DFT results

crystal	space group	functional	result
La5Mg4Cu	P4/mmm	DFT (r2SCAN)	intraband plasma frequency 3.04 eV; r.m.s. Fermi speed 3.46 ×10⁵ m/s; ρ0λ product 22.0 ×10⁻¹⁶ Ω m²; ωp,min 2.89 eV; largest intraband plasma frequency 3.32 eV; ρλ along the most favorable axis 20.8 ×10⁻¹⁶ Ω m²
NaAcI4	C2/m	r2SCAN+rVV10	average atomic basin volume of sodium from Bader analysis 10.4 Å3; average atomic basin volume of actinium from Bader analysis 26.9 Å3; average atomic basin volume of iodine from Bader analysis 56.1 Å3